Computed values

Task: estimate the DD-r2SCAN result for a technetium atom occupying a silicon lattice site (Tc_{Si}) in 4H-carborundum (most stable configuration of each charge state) (remark: not checked against measurements).
Answer: lowest principal value of the elastic dipole (positive if it expands the crystal) (charge +1, Fermi level at the valence band top) 3.2 eV, middle principal value of the elastic dipole (positive if it expands the crystal) (charge +1, Fermi level at the valence band top) 10.1 eV and highest principal value of the elastic dipole (positive if it expands the crystal) (charge +1, Fermi level at the valence band top) 10.1 eV

Task: estimate the PBEsol result for a tellurium-vacancy complex (V_{Si}–Te_{Si}) in diamond cubic elemental silicon (in the lowest-energy configuration along its migration path) (remark: the same calculation in r2SCAN missed its lab check).
Answer: lowest principal value of the elastic dipole (positive if it expands the crystal) (charge 0) -7.3 eV, middle principal value of the elastic dipole (positive if it expands the crystal) (charge 0) -7.3 eV and highest principal value of the elastic dipole (positive if it expands the crystal) (charge 0) -1.0 eV

Q: What does HSE06 give for an oxygen divacancy (V_{O}–V_{O}) in hafnium zirconate (HfZrO₄) in Pc, monoclinic (ordered alloy, ground-state structure in each charge state) (remark: not checked against measurements)?
A: The lowest principal value of the elastic dipole (positive if it expands the crystal) (charge -2, Fermi level at the valence band top) is -10.2 eV, the middle principal value of the elastic dipole (positive if it expands the crystal) (charge -2, Fermi level at the valence band top) is 4.7 eV and the highest principal value of the elastic dipole (positive if it expands the crystal) (charge -2, Fermi level at the valence band top) is 5.7 eV.

Q: What does HSEsol give for a vacancy–boron defect pair (V_{Mg}–B_{Mg}) in magnesium monoxide (MgO) in Fm-3m, cubic (most stable configuration of each charge state) (remark: not checked against measurements)?
A: The lowest principal value of the elastic dipole (positive if it expands the crystal) (charge +1, Fermi level at the valence band top) is 0.4 eV, the middle principal value of the elastic dipole (positive if it expands the crystal) (charge +1, Fermi level at the valence band top) is 4.8 eV and the highest principal value of the elastic dipole (positive if it expands the crystal) (charge +1, Fermi level at the valence band top) is 10.5 eV.

Q: What does r2SCAN give for a lithium atom occupying a zirconium lattice site (Li_{Zr}) in monoclinic zirconium(IV) oxide (most stable configuration of each charge state) (remark: not checked against measurements)?
A: The lowest principal value of the elastic dipole (positive if it expands the crystal) (charge -3, Fermi level at the valence band top) is 1.2 eV, the middle principal value of the elastic dipole (positive if it expands the crystal) (charge -3, Fermi level at the valence band top) is 1.6 eV and the highest principal value of the elastic dipole (positive if it expands the crystal) (charge -3, Fermi level at the valence band top) is 14.2 eV.

Task: estimate the r2SCAN result for a hydrogen–nitrogen defect pair (Hᵢ–N_{O}) in hafnium(IV) oxide (HfO₂) in Pca2₁, orthorhombic (most stable configuration of each charge state) (remark: not checked against measurements).
Answer: lowest principal value of the elastic dipole (positive if it expands the crystal) (charge +2, Fermi level at the valence band top) 4.8 eV, middle principal value of the elastic dipole (positive if it expands the crystal) (charge +2, Fermi level at the valence band top) 8.8 eV and highest principal value of the elastic dipole (positive if it expands the crystal) (charge +2, Fermi level at the valence band top) 15.0 eV

Task: estimate the HSE06 result for Os on Al's site in wurtzite AlN in P63mc (in its lowest form at each charge) (remark: not checked against measurements).
Answer: lowest principal value of the elastic dipole (positive if it expands the crystal) (charge 0) -0.6 eV, middle principal value of the elastic dipole (positive if it expands the crystal) (charge 0) 6.7 eV and highest principal value of the elastic dipole (positive if it expands the crystal) (charge 0) 12.5 eV

Q: What does HSE06 give for interstitial H in α-Al2O3 in R-3c (in its lowest form at each charge) (remark: not checked against measurements)?
A: The lowest principal value of the elastic dipole (positive if it expands the crystal) (charge +1, Fermi level at the valence band top) is -0.8 eV, the middle principal value of the elastic dipole (positive if it expands the crystal) (charge +1, Fermi level at the valence band top) is 3.5 eV and the highest principal value of the elastic dipole (positive if it expands the crystal) (charge +1, Fermi level at the valence band top) is 11.8 eV.